DFT results

Calculations on Sc7InO12 in Pm, No. 6 with SevenNet-0 (machine-learned potential) yield a heat of formation of -3.2 eV per atom.

With vdW-DF2, we obtain for ordered In0.25Ga0.25Al0.5Sb in I-4, No. 82 a heat of formation of -0.2 eV per atom.